Simulation summary

At the B3LYP level, In₂Al₅GaTe₄S₄ in #8 (+1.2% biaxial strain in the (100) plane) shows a calculated minimum direct band gap of 1.184 eV.
At the r²SCAN level, Ir₂Cu₂Al₃ intermetallic in #107 shows a N(E) within ~0.2 eV of EF of 0.212 states/eV per atom.